DFT results

Crystal & Symmetry & Case & Theory & Remark & Result \\
\hline
RhTi2W & - & (110)-cut slab, about 9 Å thick, with Zr for the outermost Ti & DFT-HSE06 & - & workfunction 4.3 eV \\
trigonal AlGa3P3Sb & P3m1 & nickel atom occupying a gallium lattice site (site 2 of 6), 1 in 18 & DFT (LDA) & doubtful: it includes the strain energy of another functional's geometry & substitution energy E_sub 0.3 eV \\